Calculated properties

Within hybrid DFT (HSE06), Be incorporated on the Si sublattice in silicon carbodiimide nitride (Si2CN4) (No. 41) is found to have a distance between Be and its nearest neighbor N in the -2 charge state of 1.69 Å and a displacement of Be from the lattice site in charge state -2 of 0.02 Å.

Within DFT (r2SCAN), Be on Ta's site in Ta3N5 (Cmcm) (on the 8f site with 6 N neighbours at a mean 2.09 Å) is found to have a distance between Be and its nearest neighbor N in the +1 charge state of 1.72 Å, a displacement of Be from the lattice site in charge state +1 of 0.62 Å, a distance between Be and its nearest neighbor N in the -3 charge state of 1.64 Å and a displacement of Be from the lattice site in charge state -3 of 0.78 Å.